Calculated properties

Calculations on elpasolite Cs2KLuF6 (temperature: 300) with self-consistent phonons (a learned potential corrected by r²SCAN, on DFT's structure as the potential relaxed it when warm) yield a lowest static frequency in the superlattice at 300 K by SCPH in a potential corrected to r2SCAN of 26 cm⁻¹, a static frequency of the softest mode that doubles the cell at 300 K by SCPH in a potential corrected to r2SCAN of 42 cm⁻¹, a static frequency of the lowest optical mode at Γ at 300 K by SCPH in a potential corrected to r2SCAN of 39 cm⁻¹, an anharmonicity σ at 300 K by SCPH in a potential corrected to r2SCAN of 0.32, a volume at 300 K by SCPH in a potential corrected to r2SCAN of 20.96 Å³ per atom and a vibrational free energy at 300 K by SCPH in a potential corrected to r2SCAN of -35.4 meV per atom.
Calculations on rhombohedral LaCrF6 in R-3, No. 148 with a learned potential, quasi-harmonic to first order, on a structure that the potential relaxed and DFT didn't yield a mean linear thermal expansion at 300 K by a learned potential of 21.1 10⁻⁶/K, a mean Grüneisen parameter at 300 K by a learned potential of 1.95, a thermal pressure coefficient at 300 K by a learned potential of 5.70 MPa/K, a thermal expansion along a at 300 K by a learned potential of 22.4 10⁻⁶/K, a thermal expansion along b at 300 K by a learned potential of 22.4 10⁻⁶/K and a thermal expansion along c at 300 K by a learned potential of 18.4 10⁻⁶/K.
Calculations on orthorhombic PbBiO2I in Cmcm, No. 63 with r²SCAN, fully quasi-harmonic yield a mean linear thermal expansion at 300 K in the full quasi-harmonic approximation by r2SCAN of 22.8 10⁻⁶/K.
Calculations on trigonal ZrVO3(PO4) in P-3, No. 147 with r²SCAN yield a volume of 17.4 Å³ per atom.
With HSE06, we obtain for monoclinic K2NbO3(OH) in Pc, No. 7 a computed band gap of 3.34 eV.
Calculations on orthorhombic InI in Cmcm, No. 63 with r²SCANh yield a computed band gap of 2.02 eV.
With r²SCAN, we obtain for orthorhombic LiTlCdO3 in Imm2, No. 44 (remark: without LO-TO splitting) a highest zone-center phonon of 451 cm⁻¹.
Calculations on rhombohedral Bi2(CN2)3 in R-3c, No. 167 with r²SCAN yield a static dielectric constant of 32.4.
With GGA-PBE, we obtain for rhombohedral CuPtTe3 in R3m, No. 160 a density of 8.12 g/cm³, an energy above competing phases of 36 meV/atom, a cohesive energy of 3.49 eV/atom and a states at Fermi level of 0.36 per eV per atom.
Calculations on orthorhombic Sn(OH)2 in Fdd2, No. 43 with r²SCAN+rVV10 yield a density of 4.27 g/cm³, an energy above competing phases of 90 meV/atom and a cohesive energy of 3.90 eV/atom.
Calculations on orthorhombic YbIn2Te4 in Cccm, No. 66 with r²SCAN+rVV10 yield a formation energy of -0.78 eV per atom.
Calculations on hexagonal TiNbGaC in P63mc, No. 186 with GGA-PBEsol yield a phonon-limited resistivity at 300 K of 21.4 μΩ cm.
With r²SCAN, we obtain for hexagonal Ba3Hf3O6(BO3)2 in P-62m, No. 189 a static dielectric constant of 19.5.
Calculations on tetragonal Ti2TcB2 in P4/mbm, No. 127 with r²SCAN yield a density of 6.46 g/cm³, an energy above competing phases of -37 meV/atom, a cohesive energy of 6.52 eV/atom and a states at Fermi level of 0.22 per eV per atom.
With r²SCAN, we obtain for RbLi2Re3O12 in P213 (no spin) a volume of 17.3 Å³ per atom.
With isotropic Eliashberg theory in r²SCAN, we obtain for ReBe4Si in F-43m a superconducting temperature by isotropic Eliashberg theory in r2SCAN of 8.2 K.